* Hf2Zn2GeSi (Pmn21), (001) surface: r2SCAN E_surf 1.5 J/m^2
* β-tetraphosphorus trisulfide diiodide, (101)-oriented surface: r2SCAN+rVV10 E_surf 0.1 J/m^2
* Ta4PtZn2 (P6/mmm), (11-20) surface: r2SCAN E_surf 2.5 J/m^2
* MgZr2Cu2 (P4/mbm), (101) surface: r2SCAN E_surf 1.8 J/m^2
* Mo1 W1 Zr1 (#74), (103)-oriented surface: PBEsol E_surf 3.0 J/m^2
* Pd4 Pt5 Sc5 Sn4 Zn1 (#82), (120)-oriented surface: r2SCAN E_surf 1.2 J/m^2
* B2 C4 Hf3 Sc2 (#63), (131)-oriented surface: r2SCAN E_surf 1.9 J/m^2
* Pa4Ge3 (I-43d), (100) surface: PBEsol (remark: perhaps lowered by a distortion) E_surf 1.5 J/m^2
* S3 Sc1 Y1 (#62), (121)-oriented surface: r2SCAN+rVV10 E_surf 0.9 J/m^2
* As1 Ge15 Mo1 Si31 Sn16 (#1), (110)-oriented surface: r2SCAN (remark: may be polar) E_surf 1.1 J/m^2
* Au1 Mo1 N2 (#194), (10-10)-oriented surface: PBEsol E_surf 2.1 J/m^2
* As1 K1 Ni2 O7 Ti1 (#148), (0001)-oriented surface: r2SCAN+U+rVV10 E_surf 0.3 J/m^2
* ZrGeSi (Cmcm), (131) surface: PBEsol E_surf 1.5 J/m^2
* As4S4 (arsenic monosulfide) (#15), (111)-oriented surface: r2SCAN+rVV10 E_surf 0.2 J/m^2
* Ru4ZnAl2Sn (P4/mmm), (100) surface: r2SCAN+rVV10 E_surf 2.3 J/m^2
* Al1 Co3 Zr2 (#194), (10-10)-oriented surface: r2SCAN E_surf 2.3 J/m^2